{"formula": "zinc-blende GaP", "sg": "F-43m", "case": "vacancy of P next to interstitial H, charge -1, Cs symmetry, local vibrational mode: the highest of 3, mainly a stretch of Ga-H", "xc": "r²SCAN", "proportion of the vibrational mode's kinetic energy localised on the hydrogen of the defect": 0.98, "angular deviation from ⟨111⟩ of the motion of the hydrogen atom in the defect [degrees]": 7}
{"formula": "germanium and tin co-doped tetragonal-phase ZrO2 (P42/nmc), at 6.25% and 6.25% of cation sites, respectively", "case": "cell and ions relaxed to zero stress, single Zr28Ge2Sn2O64 SQS cell", "xc": "r²SCAN+rVV10", "remark": "this method missed its lab check; the cell is held, and may deform if free; functionals disagree widely", "mean static relative permittivity at constant strain": 44.2, "ε_min^S (static, smallest principal value)": 17.8, "intermediate principal static dielectric constant at constant strain": 56.0, "maximum principal value of the clamped static dielectric tensor (constant strain)": 58.7}
{"formula": "α-aluminum(III) oxide", "case": "F–Ga defect pair (F_O–Ga_Al), most stable geometry for each charge state", "xc": "DD-r²SCAN", "remark": "not checked against measurements", "lowest eigenvalue of the elastic dipole tensor in charge state +1, with the Fermi level at the VBM (positive for lattice expansion) [eV]": 2.3, "second-largest principal value of the elastic dipole tensor Pij at q = +1 with the Fermi level at the valence band edge (positive sign for expansion) [eV]": 6.3, "elastic dipole tensor, max. principal value (q = +1, EF at VBM, > 0 for expansion) [eV]": 12.0}
{"formula": "antipolar o-HfO2 (Pbca) with 6.25% Gd cation substitution compensated by 1.56% vacancies on the O sublattice", "case": "coherent with the (001) plane of the polar phase at 0% biaxial strain, in its own most stable orientation, one SQS supercell (Hf30Gd2O63)", "xc": "HSE06 on r²SCAN+rVV10 geometries", "remark": "not checked against measurements", "energy relative to the polar orthorhombic Pca2_1 film [meV per formula unit]": -11.6}
{"formula": "dangling bond on a Si atom bonded to three Si, with added NH2, near the interface of Al2O3 on Si(001)", "case": "0.9 Å beneath the top (001) surface of Si in contact with Al2O3, interface 1", "xc": "HSE", "remark": "one site in one model; the site was built around H, so may be tight; a lower structure may be missing; the passivant also bonds to other atoms; its depth differs with its charge; not checked against measurements", "Eb (positive if bound) relative to an isolated NH2 radical at fixed charge 0 [eV]": 3.69, "NH2 dissociation energy to the free NH2 radical, Fermi level at the valence-band edge of silicon [eV]": 3.64, "energy released on binding a free NH2 radical, Fermi level at the middle of the Si band gap [eV]": 3.69, "energy to remove the bound NH2 as a free radical, with EF at the CBM of Si [eV]": 3.16}
{"formula": "one Sc atom replacing an Si atom in the topmost plane of the CsCl-type RuSi(110) surface terminated by both Ru and Si", "xc": "r²SCAN+rVV10 on rescaled rev-vdW-DF2 geometries", "remark": "the same calculation in rev-vdW-DF2 missed its lab check on pure metals", "substitution energy of Sc for Si relative to bulk Sc and bulk Si [eV]": -1.04, "energy of segregation from the corresponding site 4.2 Å deep to this site (negative if favorable) [eV]": -0.24}
{"formula": "disilicon dinitride oxide (Si2N2O)", "case": "primary knock-on silicon atom, sinoite, axes c < b < a, struck atom with 3 N and 1 O bonds, 200-atom supercell at 0 K, kick tilted about 3° from [100], 59° from aiming at a bonded neighbour, straight-line impact parameter 1.5 Å relative to the N atom 0.9 Å ahead, single MD run after a 51.4 eV kick", "xc": "r²SCAN molecular dynamics", "instantaneous KE of the primary recoil (t = 3.6 fs) [eV]": 47.25, "instantaneous KE of the primary recoil (t = 4.82 fs) [eV]": 45.69, "instantaneous KE of the primary recoil (t = 7.33 fs) [eV]": 43.18, "instantaneous KE of the primary recoil (t = 11.23 fs) [eV]": 39.00, "instantaneous KE of the primary recoil (t = 16.76 fs) [eV]": 34.32, "instantaneous KE of the primary recoil (t = 24.16 fs) [eV]": 27.20}
{"formula": "quartz (silicon(IV) oxide)", "sg": "P3221, #154", "case": "As–Sn defect pair (As_Si–Sn_Si), charge 0, spin 1/2, about C1 symmetry, nucleus: Si with 4 O at 1.60 to 1.63 Å, 3.18 Å from the atom with the most spin", "xc": "HSE", "remark": "this charge is never the stable one", "atomic spin population (Voronoi partitioning) [electrons]": 0.008, "s-projected spin magnetization within the atom's PAW sphere [electrons]": 0.001, "p contribution to the site's PAW-sphere spin magnetisation [electrons]": 0.003, "atomic d spin population ρd (PAW sphere) [electrons]": 0.004}
{"formula": "a-Ga-Zn-O (cation ratio Ga:Zn = 1:5)", "case": "Zn atom (bonded to 4 O; 3.99 Å from the defect) at an O vacancy (charge +2; the missing O was bonded to 1 Ga and 2 Zn; nearest metals Zn at 1.8 Å, Zn at 1.8 Å, Ga at 2.9 Å, Zn at 3.1 Å and Zn at 3.5 Å)", "xc": "r²SCAN", "remark": "such values missed their lab check; a learned potential made the glass", "⁶⁷Zn NQCC (C_Q) [MHz]": -26.1, "ηQ": 0.25}
{"formula": "water-induced Si–O bond rupture facilitated by aqueous NH3 in the organosilicate low-k model compound Si(CH3)2(OH)-OSiH3", "case": "explicit solvation by 3 further H2O, 1 mol dm⁻³ etchant, by an associative mechanism", "xc": "ωB97M-V/SMD//B3LYP-D4", "remark": "this method missed its lab check", "overall free-energy barrier ΔG‡ (25 °C, largest climb from the reactants or any earlier minimum) [kJ/mol]": 83.8, "log10 k (Eyring, per bond, k in s⁻¹, 25 °C, 1 M etchant)": -1.9, "decimal logarithm of the second-order Eyring rate coefficient per bond in dm³ mol⁻¹ s⁻¹ at 25 °C and infinite dilution": -1.9}
{"formula": "elementary step SiHCl3* → SiCl3* + H* on the Si termination of Mo3Si(110) at 8.9 nm⁻² Cl precoverage", "case": "periodic surface cell of 1.35 square nanometres", "xc": "rev-vdW-DF2", "remark": "the layer rearranges into a higher form than its reference, and a lower one may exist; DFT didn't follow the whole path", "r(Si···H) of the scissile bond in the transition structure [Å]": 1.66, "magnitude of the imaginary frequency at the transition state in the rigid-slab approximation [cm^-1]": 90, "net charge on the adsorbate at the saddle point (Bader partitioning) [e]": -0.14, "ZPE correction to Ea,fwd [eV]": -0.05}
{"formula": "aluminium nitride (AlN)", "case": "Ti at the Al position (Ti_Al), N↑ − N↓ equivalent to 1 μB at q = 0 and 2 μB at q = -1", "xc": "DD-r²SCAN", "remark": "such values missed their lab check", "free-to-bound emission linewidth at 0 K (hole capture in charge state -1) [eV]": 0.62}
{"formula": "H in place of one Mo atom in the top plane of the stepped Mo(321) surface", "case": "H sits at the side of the vacancy, whose formation is included", "xc": "RPBE on rescaled rev-vdW-DF2 geometries", "remark": "the same calculation in rev-vdW-DF2 missed its lab check on pure metals", "substitution energy of H for Mo, H from gaseous ½ H2, Mo returned to solid Mo [eV]": -0.23, "energy of segregation from the corresponding site 4.0 Å deep to this site (negative if favorable) [eV]": -2.76}
{"formula": "cobalt metal (Co)", "sg": "P63/mmc, #194", "case": "tensile axis ∥ [0001], all other σij = 0", "xc": "GGA-PBEsol", "lateral strain ε_lat parallel to [2-1-10] at 1% axial extension [%]": -0.2, "lateral strain ε_lat parallel to [2-1-10] at 2.5% axial extension [%]": -0.5, "lateral strain ε_lat parallel to [2-1-10] at 5% axial extension [%]": -0.9, "lateral strain ε_lat parallel to [2-1-10] at 7.5% axial extension [%]": -1.3, "lateral strain ε_lat parallel to [2-1-10] at 10% axial extension [%]": -1.6}
{"formula": "gas-phase oxidative addition of CH3CH2I to RuCl2(CO)2 to form Ru(C2H5)Cl2I(CO)2", "xc": "PW6B95-D3(BJ)//ωB97X-D3(BJ)", "remark": "the same calculation in ωB97M-V missed its lab check on activation energies; backside and radical paths weren't searched", "Δ‡H at 298 K (singlet PES, referenced to separated reactants) [kJ/mol]": 27.1}
{"formula": "Si(100)-2×1 saturated with one NH2 and one H per dimer (NH2 groups aligned on one side of the row)", "case": "those unreacted Si-H bonds that were held in place (1 per cell) around the step N-H* + HfCl4 → N-HfCl3* + HCl, slab model with a cell area of 1.2 nm²", "xc": "finite-field PBEsol", "remark": "not checked against measurements; the product may have lower forms; each bond is taken as a local mode", "ΣI_IR of their stretches (after the step, E ∥ surface normal) [km/mol]": 7}
{"formula": "a-In-Zn-O (cation ratio In:Zn = 1:5)", "case": "In atom (bonded to 4 O; to 5 O without the defect; 2.57 Å from the defect) at an O vacancy (charge 0; the missing O was bonded to 1 In and 3 Zn; nearest metals Zn at 1.7 Å, Zn at 1.9 Å, Zn at 2.0 Å, In at 2.6 Å and Zn at 3.1 Å)", "xc": "LAK on r²SCAN geometries", "remark": "such values missed their lab check, which had only other elements; a learned potential made the glass; it may ionize in a larger cell", "¹¹⁵In C_Q [MHz]": 316}
{"formula": "non-crystalline In–Ga–Zn oxide with [In]:[Ga]:[Zn] = 5:1:6", "case": "In atom (bonded to 4 O; to 5 O without the defect; 2.74 Å from the defect) at interstitial H (charge -1; as a hydroxyl; nearest metals Zn at 2.2 Å, Zn at 2.4 Å, In at 2.5 Å, Zn at 2.7 Å and In at 2.7 Å)", "xc": "HSE06 on r²SCAN geometries", "remark": "such values missed their lab check, which had only other elements; a learned potential made the glass; it may ionize in a larger cell; metals trap two of the electrons, and in HSE06 such forms are almost never as stable as charge +1", "¹¹⁵In C_Q [MHz]": 194}
{"formula": "rutile germanium(IV) oxide", "case": "N–N defect pair (N_O–N_O), charge -1, spin 1/2, about C1 symmetry, nucleus: O with 3 Ge at 1.86 to 2.00 Å, 2.68 Å from the atom with the most spin", "xc": "HSE", "isotropic ¹⁷O HFCC [MHz]": -3.23, "axial component of the ¹⁷O hyperfine tensor, (A∥ − A_iso)/2 [MHz]": -2.62, "e²qQ/h for ¹⁷O [MHz]": 7.90, "quadrupolar asymmetry parameter ηQ": 0.06, "atomic spin population (Voronoi partitioning) [electrons]": 0.013, "p contribution to the site's PAW-sphere spin magnetisation [electrons]": 0.010}
{"formula": "CH2CHCCH2 adsorbed on Rh(211) precovered with 5.6 O per nm²", "case": "1.07 nm² cell", "xc": "optB88-vdW//rev-vdW-DF2", "remark": "the same calculation in rev-vdW-DF2 missed its lab check on clean surfaces; the layer rearranges into a higher form than its reference, and a lower one may exist; the search may have missed a lower arrangement of the layer", "formation energy w.r.t. CH4(g) + H2(g) [eV]": 3.60, "adsorption energy difference from the bare surface (positive if weaker) [eV]": 0.60}
{"formula": "SiH3CH3(ads) → SiH2CH3(ads) + H(ads) on MoSi2(112) (tetragonal, Si termination, Cl precoverage 8.1 nm⁻²)", "case": "periodic surface cell of 1.24 square nanometres", "xc": "harmonic transition-state theory on rev-vdW-DF2", "remark": "this method missed its lab check on clean surfaces' barriers; the layer has a lower arrangement that the search missed; the surface itself rearranges; the layer rearranges into a higher form than its reference, and a lower one may exist; may include a further rebuilding of the surface", "log₁₀ of the reaction probability per gas-surface collision at 300 °C, without blocking by the layer": -15.2}
{"formula": "amorphous GeS2", "case": "reaction S-S + HBr → S-Br + H-S of one molecule with one S-S bond, lowest found in a search over such bonds", "xc": "PBE0-D3(BJ) on r²SCAN+rVV10 geometries", "remark": "the same calculation in r2SCAN+rVV10 missed its lab check on reaction energies; a learned potential made the glass", "energy of the product minus that of the free molecule plus the empty glass [eV]": -0.72}
{"formula": "ligand redistribution Ru(CH3)F4(g) + Al(CH3)3(g) → Ru(CH3)2F3(g) + Al(CH3)2F(g)", "xc": "PW6B95-D3(BJ) on a saddle from the learned potential OrbMol-v2", "remark": "not checked against measurements; DFT didn't confirm this saddle", "transition-state electronic energy relative to the separated reactants (quartet path) [kJ/mol]": -129.1}
{"formula": "the reaction CHCHCCCHCHC* → CCHCHCC* + C2H2* on Ir(100)", "xc": "harmonic transition-state theory on r²SCAN+rVV10//rev-vdW-DF2", "remark": "the same calculation in rev-vdW-DF2 missed its lab check on barriers", "log10 k_fwd (s⁻¹) at 200 °C": -1.1, "log10 k_fwd (s⁻¹) at 300 °C": 1.4, "log10 k_fwd (s⁻¹) at 400 °C": 3.2, "log₁₀(k_−1/s⁻¹), reverse step, per site with θ = 1 for each reacting adsorbate, T = 300 °C": -0.5}
{"formula": "vacant O site near the boundary between a nitrided SiO2 film and the polar faces of the 4H polytype of SiC", "case": "5.6 Å into the amorphous SiO2 from interface 1, the Si face, (0001), of 4H-SiC against nitrided SiO2, total charge 0, reaction: Si-Si + H2O → Si-OH + H-Si", "xc": "HSE06 + transition-state theory with a kT/h prefactor", "remark": "one path at one site in one model; may include a change elsewhere in the stack; not checked against measurements", "log₁₀ of the forward reaction rate (s⁻¹) including zero-point energy at 125 °C": -0.2, "log₁₀ of the forward reaction rate (s⁻¹) including zero-point energy at 400 °C": 5.4, "log10(k_rev/s⁻¹) with zero-point energy correction at 125 °C": -30.3, "log10(k_rev/s⁻¹) with zero-point energy correction at 400 °C": -12.4}
{"formula": "Ge4Se3S", "sg": "P-1, #2", "case": "Au at the Ge position (Au_Ge), ordered alloy, 2i site coordinated by 1 S and 2 Se, mean distance 2.53 Å", "xc": "DD-RSH-CAM", "d_min(Au–S), q = 0 [Å]": 2.36, "off-centre displacement of the Au atom at charge 0 [Å]": 0.84, "d_min(Au–S), q = -1 [Å]": 2.43, "off-centre displacement of the Au atom at charge -1 [Å]": 0.84, "d_min(Au–Ge), q = -3 [Å]": 2.54, "off-centre displacement of the Au atom at charge -3 [Å]": 0.35}
{"formula": "hydrogenated amorphous SiC with 42 atomic percent hydrogen (simulated as Si40C44H60)", "case": "reaction Si-H + HBr → Si-Br + H2 of one molecule with one Si-H bond, single site chosen for low product energy, bond length: 1.49 Å, attacked Si coordination: 1 H + 3 C, leaving H coordination: 1 Si", "xc": "PBE0-D3(BJ) on r²SCAN+rVV10 geometries", "remark": "the glass is a bond-switching model", "calculated gamma-point energy gap of the simulation cell before exposure to the molecule [eV]": 4.57, "calculated Γ-point band gap of the supercell in the pre-reaction complex [eV]": 4.54, "calculated supercell bandgap at the Γ point in the transition state [eV]": 4.37, "calculated Γ–Γ gap of the periodic cell in the product configuration [eV]": 4.55}
{"formula": "Ti(CH3)Cl3* → TiCl3* + CH3* step on Si-terminated C54 TiSi2(111) at an H pre-coverage of 17.6 nm⁻²", "case": "periodic surface cell of 1.36 square nanometres", "xc": "optB88-vdW//rev-vdW-DF2", "remark": "the same calculation in rev-vdW-DF2 missed its lab check on clean surfaces' barriers; the layer has a lower arrangement that the search missed; the barrier may be far too high, as the path may not begin at the reactant's lowest pose; the surface itself rearranges; the layer rearranges into a higher form than its reference, and a lower one may exist; the search may have missed a lower arrangement of the layer; may include a further rebuilding of the surface; only an estimate, as no saddle converged", "transition-state energy referenced to the vapour-phase reactant [eV]": 0.16, "ΔETS relative to the clean surface (gas-phase reference for both) [eV]": 1.09}
{"formula": "non-crystalline In–Ga–Zn oxide with [In]:[Ga]:[Zn] = 1:2:1", "case": "O atom (bonded to 2 In and 2 Ga; 2.82 Å from the defect) at an O vacancy (charge 0; the missing O was bonded to 1 In and 3 Ga; nearest metals Ga at 1.4 Å, In at 2.0 Å, Ga at 2.3 Å, Ga at 2.6 Å and Ga at 3.5 Å)", "xc": "r²SCAN", "remark": "such values missed their lab check; a learned potential made the glass", "C_Q(¹⁷O) [MHz]": -3.31, "ηQ": 0.88}
{"formula": "a-Ga-Zn-O (cation ratio Ga:Zn = 1:1)", "case": "O atom (bonded to 2 Ga and 1 Zn; 1.71 Å from the defect) at interstitial H (charge -1; as a hydroxyl; nearest metals Zn at 2.4 Å, Ga at 2.5 Å, Ga at 2.6 Å, Zn at 2.7 Å and Ga at 3.0 Å)", "xc": "r²SCAN", "remark": "such values missed their lab check; a learned potential made the glass; metals trap two of the electrons; includes a lasting rearrangement of the glass", "C_Q(¹⁷O) [MHz]": 3.85, "ηQ": 0.50}
{"formula": "monoclinic ZrO2(-111) hydroxylated to 4.5 bridged OH groups/nm²", "case": "surface Zr atom (bonded to 6 O, and to C of the adsorbate; 1.6 Å below the adsorbate-free surface's top heavy atom) beside intact adsorbed Pt(MeCp)Me3, surface coverage 0.75 nm⁻²", "xc": "r²SCAN+rVV10", "minimum Zr–O bond length [Å]": 2.00, "longest Zr–O bond [Å]": 2.32, "surface–adsorbate Zr–C bond length [Å]": 2.87}
{"formula": "SiH3CH3* → CH3* + SiH3* on Si-terminated TaSi2(10-12) with 3.9 N(CH3)2 nm⁻² preadsorbed", "case": "periodic surface cell of 1.53 square nanometres", "xc": "RPBE//rev-vdW-DF2", "remark": "an adsorbed state may be short-lived; the layer rearranges into a higher form than its reference, and a lower one may exist; only an estimate, as no saddle converged; the reactant is unbound in this method, so this means little", "ETS − EIS, with the adsorbed reactant as initial state [eV]": 3.44}